Computed values

| compound | space group | functional | remark | energy relative to the composition-weighted average of K₃NbO₂S₂ and K₃NbO₂Se₂ in their Fmm2 forms [meV per atom] |
|---|---|---|---|---|
| K₃NbO₂SeS | No. 8 | PBEsol | doubtful: the cell and its end members may not have kept one structure | -0.142 |